Calculated properties

| crystal | space group | case | theory | remark | result |
|---|---|---|---|---|---|
| chromium molybdenum oxide (CrMoO4) | No. 160 | 1 + 1 superlattice | r²SCAN+rVV10 | - | D(E) averaged from about 0.4 eV below to about 0.4 eV above E_F 0.133 states/eV per atom |
| Sr-Ca-Au-Zn compound SrCaAu2Zn2 | No. 14 | 2 + 2 superlattice | PBEsol | - | D(E) averaged from about 0.4 eV below to about 0.4 eV above E_F 0.525 states/eV per atom |
| Fe-Co compound Fe3Co | No. 59 | - | HSE06 | doubtful: it relaxed to a cell whose proportions differ from the given one's by over 8% | D(E) averaged from about 0.4 eV below to about 0.4 eV above E_F 0.415 states/eV per atom; spin polarisation near the Fermi level -45.55 %; largest local spin magnetic moment μ_spin 3.162 μB |
| L12 Ni3Ge | No. 221 | - | SCAN+rVV10 | - | D(E) averaged from about 0.4 eV below to about 0.4 eV above E_F 0.649 states/eV per atom |
| yttrium gallium silicide (YGaSi2) | No. 123 | - | r2SCAN | - | D(E) averaged from about 0.4 eV below to about 0.4 eV above E_F 0.365 states/eV per atom |
| ZrSnSSe3 | No. 8 | - | r²SCAN+D3(BJ) | - | D(E) averaged from about 0.4 eV below to about 0.4 eV above E_F 0.189 states/eV per atom |
| strontium platinum boride (SrPt3B) | No. 99 | - | revTPSS | - | D(E) averaged from about 0.4 eV below to about 0.4 eV above E_F 0.359 states/eV per atom |
| Cd-Hf-Pd compound CdHfPd2 | No. 225 | - | vdW-DF2 | - | D(E) averaged from about 0.4 eV below to about 0.4 eV above E_F 0.623 states/eV per atom |
| TaTi | P4/nmm | 4 + 4 superlattice | MS-B86bl | - | D(E) averaged from about 0.4 eV below to about 0.4 eV above E_F 1.764 states/eV per atom |
| Ti-Mo compound TiMo | No. 47 | 1 + 1 superlattice | PBEsol | - | D(E) averaged from about 0.4 eV below to about 0.4 eV above E_F 1.198 states/eV per atom |
| Ag-Bi compound AgBi | No. 51 | - | BLYP | - | D(E) averaged from about 0.4 eV below to about 0.4 eV above E_F 0.463 states/eV per atom |
| LaIr2AsSi | No. 107 | - | r²SCAN+rVV10 | - | D(E) averaged from about 0.4 eV below to about 0.4 eV above E_F 0.387 states/eV per atom |
| ruthenium silicide (Ru2Si) | No. 62 | - | r2SCAN | - | D(E) averaged from about 0.4 eV below to about 0.4 eV above E_F 0.746 states/eV per atom |
| In3AsSb2 | F222 | - | PBEsol | - | D(E) averaged from about 0.4 eV below to about 0.4 eV above E_F 0.415 states/eV per atom |
| A15 Mo3Pt | Pm-3n | - | WC | - | D(E) averaged from about 0.4 eV below to about 0.4 eV above E_F 0.982 states/eV per atom |
| YNi2Ge2 | P4/nmm | - | LDA | - | D(E) averaged from about 0.4 eV below to about 0.4 eV above E_F 0.557 states/eV per atom |
| Ni-Cu compound Ni2Cu | No. 164 | - | WC | - | D(E) averaged from about 0.4 eV below to about 0.4 eV above E_F 1.261 states/eV per atom; spin polarisation near the Fermi level -49.39 %; largest local spin magnetic moment μ_spin 0.467 μB |
| Sc-Ru-Cu-Ga compound Sc4RuCu2Ga | No. 166 | - | r²SCAN-L | - | D(E) averaged from about 0.4 eV below to about 0.4 eV above E_F 0.598 states/eV per atom |
| AgAuCu2Co2Sn2 | No. 47 | 1 + 1 superlattice | OFR2 | - | D(E) averaged from about 0.4 eV below to about 0.4 eV above E_F 0.663 states/eV per atom |
| Sc-Cu-Ag compound ScCu2Ag3 | No. 44 | - | PBEsol | - | D(E) averaged from about 0.4 eV below to about 0.4 eV above E_F 0.539 states/eV per atom |
| barium cobalt germanide (Ba2CoGe) | No. 160 | - | optB88-vdW | - | D(E) averaged from about 0.4 eV below to about 0.4 eV above E_F 1.166 states/eV per atom |
| Cs5KAs2 | P-6m2 | - | TM | - | D(E) averaged from about 0.4 eV below to about 0.4 eV above E_F 0.582 states/eV per atom |
| NbGeO4 | No. 65 | 1 + 1 superlattice | LDA | - | D(E) averaged from about 0.4 eV below to about 0.4 eV above E_F 0.216 states/eV per atom |
| iridium gallium silicide (IrGaSi) | No. 10 | 1 + 1 superlattice | PBEsol | - | D(E) averaged from about 0.4 eV below to about 0.4 eV above E_F 0.304 states/eV per atom |
| ScTiAu2 | Pmm2 | 1 + 1 superlattice | PBEsol+SOC | - | D(E) averaged from about 0.4 eV below to about 0.4 eV above E_F 1.039 states/eV per atom; largest local spin magnetic moment μ_spin 0.414 μB; max. abs. orbital moment on a single atom 0.003 μB |
| Ni-Cu-Ag-Pb compound Ni4CuAgPb2 | No. 11 | 2 + 2 superlattice | vdW-DF2 | - | D(E) averaged from about 0.4 eV below to about 0.4 eV above E_F 0.604 states/eV per atom |
| Fe-In compound Fe2In | No. 164 | - | LDA | - | D(E) averaged from about 0.4 eV below to about 0.4 eV above E_F 0.647 states/eV per atom; spin polarisation near the Fermi level -28.82 %; largest local spin magnetic moment μ_spin 2.255 μB; E_MAE (easy axis > 0) -0.062 meV per atom; volumetric magnetocrystalline anisotropy K_mc (positive for easy axis, negative for easy plane) -0.743 MJ/m³; element-resolved orbital moment for the most magnetic element 0.055 μB |
| IrGa | Pnma | - | r2SCAN | - | D(E) averaged from about 0.4 eV below to about 0.4 eV above E_F 0.490 states/eV per atom |
| NaPoSeS | No. 13 | 2 + 2 superlattice | PBEsol | doubtful | D(E) averaged from about 0.4 eV below to about 0.4 eV above E_F 0.236 states/eV per atom |
| niobium carbide (Nb2C) | No. 164 | - | SCAN+rVV10 | - | D(E) averaged from about 0.4 eV below to about 0.4 eV above E_F 0.420 states/eV per atom |
| ordered RhAl0.5Ga0.5 | No. 225 | 1 + 1 superlattice | vdW-DF-cx | - | D(E) averaged from about 0.4 eV below to about 0.4 eV above E_F 0.406 states/eV per atom |
| Zr-Ta-W-Au compound Zr4TaWAu2 | No. 51 | 2 + 2 superlattice | PBEsol | - | D(E) averaged from about 0.4 eV below to about 0.4 eV above E_F 0.898 states/eV per atom |